Formula & Symmetry & Theory & Remark & Mixing enthalpy with respect to Pm MgZnO2 and Pm CdZnO2 [meV/atom] \\
\hline
Mg2CdZn3O6 & Pm & PBE+D3(BJ) & doubtful: it includes the strain energy of another functional's geometry & 23.85 \\